Crystal & Space group & Case & Functional & Result \\
\hline
4H-SiC & P63mc & Si on C's site next to vanadium (V, which isn't a vacancy) on Si's site, 4H polytype, charge +2, spin 1/2, on the hexagonal site of C and the hexagonal site of Si, about Cs symmetry, nucleus: C with 4 Si at 1.89 to 1.95 Å and 1 V at 2.14 Å, 2.14 Å from the atom with the most spin, mean of 2 alike & HSE06 & ¹³C isotropic hyperfine parameter a_iso -5.26 MHz; ¹³C anisotropic hyperfine parameter b (A∥ = a + 2b) 2.96 MHz; spin-up minus spin-down electron count in the atom's Voronoi cell 0.032 electrons; site-projected net spin of p character (PAW sphere) 0.011 electrons \\
cubic diamond (C) & - & Ag on a lattice site, charge +2, spin 1/2, about C3v symmetry, nucleus: C with 4 C at 1.52 to 1.54 Å, 5.45 Å from the atom with the most spin, mean of 3 alike & HSE06 & ¹³C isotropic hyperfine parameter a_iso 5.58 MHz; ¹³C anisotropic hyperfine parameter b (A∥ = a + 2b) 0.98 MHz; spin-up minus spin-down electron count in the atom's Voronoi cell 0.007 electrons; s-orbital spin population in the atom's PAW sphere 0.001 electrons; site-projected net spin of p character (PAW sphere) 0.004 electrons \\